Task: estimate the ωB97M-V//PBE0-D3(BJ) result for gaseous PtBr2 (remark: spin-orbit coupling is treated only roughly).
Answer: energy of the BS singlet above the triplet 25.1 kJ/mol

Task: estimate the ωB97M-V//PBE0-D3(BJ) result for gaseous IrHF4 (remark: spin-orbit coupling is treated only roughly; a ground state's spin is unsure).
Answer: energy of the BS singlet above the triplet 9.2 kJ/mol

Task: estimate the ωB97M(2)//PBE0-D3(BJ) result for gaseous [VBr4]2 (remark: a ground state's spin is unsure).
Answer: energy of the BS singlet above the triplet 0.1 kJ/mol

Q: What does r2SCAN-D4//PBE0-D3(BJ) give for gaseous [V(OMe)4]2 (remark: a ground state's spin is unsure)?
A: The energy of the BS singlet above the triplet is 0.5 kJ/mol.

Q: What does r2SCAN-D4//PBE0-D3(BJ) give for gaseous WOCl2 (remark: a ground state's spin is unsure)?
A: The energy of the broken-symmetry singlet relative to the triplet is 1.9 kJ/mol.

Q: What does ωB97M(2)//PBE0-D3(BJ) give for gaseous MoCl4(thf)2 (thf: tetrahydrofuran)?
A: The energy of the BS singlet above the triplet is 25.9 kJ/mol.

Q: What does PBE0-D3(BJ) give for gaseous [V(NMe2)4]2 (remark: a ground state's spin is unsure)?
A: The energy of the BS singlet above the triplet is 0.0 kJ/mol.

Q: What does PBE0-D3(BJ) give for gaseous IrCl (remark: spin-orbit coupling is treated only roughly)?
A: The energy of the BS singlet above the triplet is 31.5 kJ/mol.